Computed values

Q: What does DFT-PBEsol give for Zr₆Sn₂O in P3̄m1?
A: The V/N is 19.4 A^3/atom.

Task: estimate the DFT-HSE06 result for MoNi₂Al in P4/mmm.
Answer: V/N 12.2 A^3/atom

Q: What does MACE-MPA-0 (machine-learned potential) give for ordered Mg₀.₇₅Zn₀.₂₅O in Pm?
A: The V/N is 12.2 A^3/atom.

Q: What does DFT-HSE06 give for SrPtAs in Fdd2?
A: The V/N is 23.1 A^3/atom.

Task: estimate the MACE-MPA-0 (machine-learned potential) result for MgRhCuZn in Pmmm.
Answer: V/N 14.3 A^3/atom

Task: estimate the PET-OMat-S (machine-learned potential) result for Mo2SnN in R3m.
Answer: V/N 14.9 A^3/atom

Q: What does r2SCAN+SOC give for Ta₂WSiC₄ in P3m1 (-1.6% biaxial strain in the (0001) plane)?
A: The V/N is 12.6 A^3/atom.

Task: estimate the DFT-PBEsol result for Ba2ReH7 in Cm (-0.8% biaxial strain in the (001) plane).
Answer: V/N 13.8 A^3/atom

Q: What does r2SCAN+SOC give for YbNi₄Cd in F4̄3m?
A: The V/N is 13.8 A^3/atom.

Task: estimate the BLYP result for InGaZnO4 in R3m.
Answer: V/N 12.7 A^3/atom

Q: What does Hartree-Fock give for AgZn₂GaSe₄ in I4̄2m (+2.4% uniaxial strain along [110])?
A: The V/N is 26.6 A^3/atom.

Task: estimate the DFT-r2SCAN result for SrLaRu₂Ge₂ in P4mm.
Answer: V/N 22.8 A^3/atom